{"formula": "Nb-Cr-Al compound Nb2Cr3Al", "sg": "R-3m, No. 166", "case": "Sn-on-Al substitution, 1 in every 4 substituted", "xc": "r2SCAN+rVV10", "N(E) within ~0.4 eV of E_F [states/eV per atom]": 0.597}
{"formula": "Y-Pt-Au compound YPtAu2", "sg": "I-4m2, No. 119", "case": "neutral Pt-on-Y antisite defect, calculated in a cell of 36 atoms", "xc": "r2SCAN-L", "N(E) within ~0.4 eV of E_F [states/eV per atom]": 0.380}
{"formula": "Mg-Ir-Cu compound Mg3IrCu2", "sg": "P-3m1, No. 164", "xc": "DFT-LDA", "N(E) within ~0.4 eV of E_F [states/eV per atom]": 0.339}
{"formula": "α′-Ag3In", "sg": "Pm-3m, No. 221", "case": "Ti-on-In substitution, 1 in every 8 substituted", "xc": "HSE06 hybrid DFT", "N(E) within ~0.4 eV of E_F [states/eV per atom]": 0.289}
{"formula": "Ga-Al-Sn compound Ga5AlSn", "sg": "P4/mmm, No. 123", "xc": "r2SCAN+SOC", "N(E) within ~0.4 eV of E_F [states/eV per atom]": 0.362}
{"formula": "Mg-Zr-Al compound MgZr2Al", "sg": "P4/mmm, No. 123", "case": "neutral Zr vacancy, calculated in a cell of 36 atoms", "xc": "optB88-vdW", "N(E) within ~0.4 eV of E_F [states/eV per atom]": 0.789}
{"formula": "HfTi4C2N3", "sg": "R3m", "case": "neutral Ti vacancy (site 4 of 4), 40-atom cell", "xc": "HSE06 hybrid DFT", "N(E) within ~0.4 eV of E_F [states/eV per atom]": 0.215}
{"formula": "V-Ru compound V3Ru", "sg": "Cmcm, No. 63", "case": "Ta-on-vanadium substitution (site 1 of 2), 4.17% Ta doping", "xc": "HSE06 hybrid DFT", "N(E) within ~0.4 eV of E_F [states/eV per atom]": 0.475}
{"formula": "Ta4Mn6NiAu", "sg": "P-3m1", "xc": "r2SCAN meta-GGA", "N(E) within ~0.4 eV of E_F [states/eV per atom]": 0.845, "E_mix (ref. Ta2Mn3Au and Ta2Mn3Ni, both P63/mmc) [meV per atom]": 8.251}
{"formula": "CaMg11Pd", "sg": "C2/m", "case": "neutral Pd vacancy, 52-atom cell", "xc": "r2SCAN meta-GGA", "N(E) within ~0.4 eV of E_F [states/eV per atom]": 0.458}
{"formula": "Zr-Co-Cu compound ZrCo4Cu", "sg": "F-43m, No. 216", "xc": "HSE06 hybrid DFT", "N(E) within ~0.4 eV of E_F [states/eV per atom]": 0.462, "spin polarization ratio near the Fermi energy [%]": -20.07, "largest local spin magnetic moment μ_spin [μB]": 1.970}
{"formula": "La-Au-Ga-Sn compound LaAu5Ga2Sn", "sg": "P4/mmm, No. 123", "xc": "AM05", "N(E) within ~0.4 eV of E_F [states/eV per atom]": 0.388}
{"formula": "TaRhP (tantalum rhodium phosphide)", "sg": "P31m, No. 157", "xc": "HSE06 hybrid DFT", "remark": "doubtful: the average over energy may be far from the value at the Fermi level itself, and can even change the other way", "N(E) within ~0.4 eV of E_F [states/eV per atom]": 0.380}
{"formula": "Zr3S3Se2Te", "sg": "P3m1", "case": "Sc substituting for Zr (next to 6 S), 1 in 12", "xc": "HSE06+D3(BJ)", "N(E) within ~0.4 eV of E_F [states/eV per atom]": 0.112}
{"formula": "SnAgAuInBi", "sg": "P3m1", "xc": "HSE06 hybrid DFT", "N(E) within ~0.4 eV of E_F [states/eV per atom]": 0.324}
{"formula": "TaNb3C2N2", "sg": "P-6m2", "case": "neutral O interstitial, 32-atom cell", "xc": "vdW-DF-cx", "N(E) within ~0.4 eV of E_F [states/eV per atom]": 0.357}